Crystal, Space group, Method, V/N [Å³ per atom]
PtAg3Cu4, Pmm2, EAM (force field), 14.3